First-principles data

Mg3S2Se (010) surface [Cc], t_film = 6.1 Å by HISS => calculated smallest direct gap 4.212 eV
CuFSSr [P4/nmm], Se_F, substituted fraction x = 1/8 by r2SCAN meta-GGA => substitution energy E_sub 7.26 eV
Cu4Ni3 [I4/mmm] by BEEF-vdW => average DOS within approximately ±0.4 eV of the Fermi level 0.920 states/eV per atom, spin polarisation near the Fermi level -26.32 %, highest spin magnetic moment among all atomic sites 0.413 μ_B
ILi2NiO6 [R3], V_Li (q = 0) (6-fold site), pure-element reservoirs, 40-atom supercell by HSE06 hybrid DFT (remark: doubtful: it includes the strain energy of another functional's geometry) => energy of formation 4.46 eV
CuNiSr2 (10-10) surface [P6_3/mmc], t_film = 7.2 Å by HSEsol => WF 2.85 eV
As2Fe4Sc (001) surface [P4_2/mnm], t_film = 9.3 Å by DFT (PBEsol) => average DOS within approximately ±0.2 eV of the Fermi level 0.865 states/eV per atom, spin polarisation near the Fermi level -3.24 %, highest spin magnetic moment among all atomic sites 2.346 μ_B
Al3CoCu (11-20) surface [R3m], t_film = 5.5 Å by r2SCAN meta-GGA => average DOS within approximately ±0.2 eV of the Fermi level 0.408 states/eV per atom, spin polarisation near the Fermi level -14.39 %, highest spin magnetic moment among all atomic sites 1.900 μ_B
NiPd2 (100) surface [I4/mmm], t_film = 4.1 Å by r2SCAN meta-GGA => average DOS within approximately ±0.2 eV of the Fermi level 0.989 states/eV per atom, spin polarisation near the Fermi level -66.85 %, highest spin magnetic moment among all atomic sites 1.235 μ_B
BrHOSr (010) surface [C2/m], t_film = 10.6 Å by HSE06 hybrid DFT => calculated energy gap 5.37 eV
GaInLa2 (110) surface [Fm-3m], t_film = 10.8 Å by DFT (PBEsol) => WF 2.86 eV
AsBiHg [P3m1] by DFT (PBEsol) => average DOS within approximately ±0.2 eV of the Fermi level 0.337 states/eV per atom, ⟨v_F⟩ 8.101 10⁵ m/s, Hill shear modulus 16.24 GPa, VRH-averaged elastic modulus E 42.58 GPa, elastic stiffness constant C11 71.91 GPa, elastic stiffness constant C12 20.01 GPa
LaSeSn (100) surface [P4/nmm], t_film = 4.2 Å by HSE06 hybrid DFT (remark: doubtful: it includes the strain energy of another functional's geometry) => surface energy σ 0.53 J m⁻²
AgAu7In2Sn2 [C2/m], Sb_Sn, substituted fraction x = 1/4 by r2SCAN+SOC (remark: doubtful) => average DOS within approximately ±0.4 eV of the Fermi level 0.333 states/eV per atom
Ba2Pt3 (110) surface [Cmce], t_film = 9.7 Å by AM05 (remark: doubtful: it includes the strain energy of another functional's geometry) => surface energy σ 1.14 J m⁻²
CoPt8 (100) surface [I4/mmm], t_film = 8.2 Å by vdW-DF2 => average DOS within approximately ±0.2 eV of the Fermi level 1.584 states/eV per atom, spin polarisation near the Fermi level -22.47 %, highest spin magnetic moment among all atomic sites 1.954 μ_B
Cd4O7SeZn4 [Cm], middle pair by DFT (PBEsol) => pair interaction energy (negative = attractive) -0.824 eV